[harmonic transition-state theory on rev-vdW-DF2] reaction Al(N(CH3)2)I* → AlI* + N(CH3)2* on Al/Cu-terminated η2-CuAl(001) (axes b < c < a) (remark: this method missed its lab check on barriers; a lower path, on which other bonds change too, may exist): lg(k_fwd/s⁻¹) at 200 °C = 1.0, lg(k_fwd/s⁻¹) at 300 °C = 3.3, lg(k_fwd/s⁻¹) at 400 °C = 4.8, log10 kb (s⁻¹ per site, unit coverages) at 300 °C = 7.0